{"compound": "ZrTiNb4Cd2", "space_group": "P-4m2", "system": "1 + 1 superlattice", "method": "r²SCAN+D3(BJ)-ATM", "ΔHf [eV atom⁻¹]": 0.11}
{"compound": "InN", "space_group": "P42/mnm", "method": "DFT (LDA)", "ΔHf [eV atom⁻¹]": -0.15, "lab value": "InN (P63mc): formation enthalpy = -17 kJ/mol, or -0.09 eV/atom"}
{"compound": "Pb2HfZrO6", "space_group": "Amm2", "system": "1 + 1 superlattice", "method": "vdW-DF-C09", "computed Eg [eV]": 2.60}
{"compound": "rhombohedral CeSnO4", "space_group": "R-3m", "system": "2/2 superlattice", "method": "DFT-r2SCAN", "bulk modulus B [GPa]": 199}